Computed values

Within r2SCAN+rVV10, a (30-1)-oriented SiTeS surface [C2/m] (remark: perhaps lowered by a distortion) is found to have a surface energy of 0.13 J/m^2.
a (211)-oriented Ti$_{2}$Ge surface [I4/mcm] was studied in r²SCAN, where its surface energy equals 2.01 J/m^2.
a (100)-oriented calcium ferrite-type Al$_{2}$CaO$_{4}$ surface was studied in r²SCAN, where its surface energy equals 1.45 J/m^2.
Within r²SCAN, a (111)-oriented InRh$_{7}$ surface [Fm-3m] is found to have a surface energy of 1.88 J/m^2.
a (201)-oriented Pd$_{3}$MgP$_{2}$ surface [C2/m] was studied in r²SCAN, where its surface energy equals 0.86 J/m^2.
a (100)-oriented CaBaGe surface [Pnma] was studied in r²SCAN, where its surface energy equals 0.57 J/m^2.
A (1 1 2)-oriented surface of cerium iron hydride CeFe2H6 [#65] was studied in r²SCAN, where its surface energy equals 1.10 J/m^2.
a (10-1)-oriented Rb$_{2}$Sb$_{4}$S$_{7}$ surface [P-1] was studied in r2SCAN+rVV10, where its surface energy equals 0.18 J/m^2.
Within r²SCAN, a (010)-oriented SiBCNH$_{3}$Cl$_{5}$ surface [P2$_{1}$/m] is found to have a surface energy of 0.03 J/m^2.
a (010)-oriented Al$_{5}$Si surface [Cmmm] was studied in r²SCAN, where its surface energy equals 0.94 J/m^2.
Within r2SCAN+rVV10, a (10-1)-oriented V$_{3}$O$_{8}$H surface [P2$_{1}$/m] is found to have a surface energy of 0.20 J/m^2.
a (11-20)-oriented InIrEr surface [P-62m] was studied in r²SCAN, where its surface energy equals 1.39 J/m^2.
a (100)-oriented Zr$_{3}$GeO$_{8}$ surface [I-42m] was studied in r²SCAN, where its surface energy equals 1.57 J/m^2.
a (310)-oriented zircon-type VBiO$_{4}$ surface was studied in r²SCAN, where its surface energy equals 0.46 J/m^2.
Within r2SCAN+rVV10, a (100)-oriented InMgCuTe$_{3}$ surface [Cm] (remark: may be polar) is found to have a surface energy of 0.52 J/m^2.
The (331) surface of MnNiRhSn [F-43m] was studied in r²SCAN, where its surface energy equals 1.41 J/m^2.
Within r²SCAN, a (10-1)-oriented SnCdAg$_{2}$Te$_{3}$S surface [P1] is found to have a surface energy of 0.29 J/m^2.
Within r²SCAN, a (201)-oriented α-SeO$_{2}$ surface is found to have a surface energy of 0.24 J/m^2.
Within r²SCAN, the (0001) surface of Li4MgGe [P-3m1] is found to have a surface energy of 0.49 J/m^2.
Within r²SCAN, a (100)-oriented PdMgTe surface [F-43m] is found to have a surface energy of 0.67 J/m^2.
a (100)-oriented K$_{2}$TeS$_{4}$ surface [C2/m] was studied in r2SCAN+rVV10, where its surface energy equals 0.34 J/m^2.
a (061)-oriented BiZr$_{8}$ surface [Cmcm] was studied in r²SCAN, where its surface energy equals 1.52 J/m^2.
a (110)-oriented NbSr$_{2}$O$_{4}$ surface [I4/mmm] was studied in r²SCAN, where its surface energy equals 0.98 J/m^2.
Within r²SCAN, a (0001)-oriented Al$_{2}$Ca$_{5}$ surface [R-3m] is found to have a surface energy of 0.49 J/m^2.